DFT results

- Ti2RuNiGe2 (100) surface in Pmn21, No. 31, 11.4 Å thick layer: PET-OMat-S (machine-learned potential) E_surf 1.9 J/m2
- RhPt2Al3 (110) surface in P4/mmm, No. 123, 8.2 Å thick layer: DFT-PBEsol E_surf 1.6 J/m2